[a mean-field microkinetic model on optB88-vdW//rev-vdW-DF2 (worse than guessing on published processes)] Pt grown on Pt(111) by thermal CpPtMe3/N2O ALD, doses: 10 Pa for 2 s then 100 Pa for 10 s, with 5 s purges (remark: this model missed its lab check; the precursor already loosens a ligand as it lands; the model has no sink for the precursor's carbon, so any that stays limits growth; self-limited growth, with solid C favoured): net growth per cycle (GPC) of Pt at 300 °C = 2.3 atoms/nm²